DFT results

[PET-MAD-S 1.6 (machine-learned potential)] ordered TiW0.5Mo0.5Te4 [Pmm2], neutral vacancy on the Te sublattice (VTe) (next to 1 Mo and 2 Ti), 24-site supercell, all Δμ = 0 relative to the elemental phases (remark: doubtful: it includes the strain energy of another functional's geometry): ΔEf = 2.2 eV
[PBEsol] ScHfNi, slab cut parallel to the (001) plane, approximately 8 Å thick, indexed in the ordered unit cell, with Ti on the outermost Sc sites: average DOS within approximately ±0.2 eV of the Fermi level = 1.211 states/eV per atom, degree of spin polarisation around EF = 14.97 %, highest spin moment of any atom = 0.555 μB
[PBEsol] CmCl3 [P63/m], (0001) facet, 6.2 Å slab: net spin moment = 1.8 μB/atom
[HSE06] TiCo2Al2 [I4mm], (100) facet, 11.2 Å slab: net spin moment = 0.6 μB/atom
[rVV10] ScHf6N8 [Fm-3m], neutral interstitial B atom (B_i), supercell of 60 atoms (remark: doubtful): average DOS within approximately ±0.4 eV of the Fermi level = 0.184 states/eV per atom
[HSE06] LaNiAu2 [Cmcm], (010) facet, 14.6 Å slab (remark: doubtful: it includes the strain energy of another functional's geometry): γ_surf = 1.1 J m-2
[SevenNet-l3i5 (machine-learned potential)] V3C [Pnma]: mean atomic volume = 11 Å³ per atom
[PBEsol+DMFT] Ti4IrAg [P4/mmm]: maximum dynamically screened moment of a d shell in the paramagnetic state = 0.078 μB, maximum instantaneous local moment of a d shell = 1.678 μB, quasiparticle mass enhancement = 1.139
[r²SCAN] Zr4NiGa [I422]: average DOS within approximately ±0.2 eV of the Fermi level = 1.045 states/eV per atom
[HSE06] sodium hexachloropalladate, neutral vacancy on the Na sublattice (VNa) in a sheet, supercell of 36 atoms: theoretical largest Eg near the Fermi energy = 2.576 eV, theoretical ε(lowest unoccupied) − ε(highest occupied) = 0.141 eV, cell spin magnetic moment = 1 μB, highest spin moment of any atom = 0.162 μB
[HSE06] Ir3Rh3Pt [R-3]: theoretical Eg = 0.0 eV
[PET-OMat-S (machine-learned potential)] CuIn2S2Se2 [C2], neutral Se-on-Cu antisite defect (SeCu), 35-site supercell, all Δμ = 0 relative to the elemental phases: ΔEf = 1.0 eV